ordered Cs0.5Rb0.5SrSb (P4mm) by AK13 (remark: doubtful) → electron band mass 1.50 m_e
In2Ga6Se7S (P3m1) by r2SCAN+D3(BJ) → theoretical largest gap near E_F 1.197 eV, theoretical HOMO-LUMO energy gap ΔE_HL 1.197 eV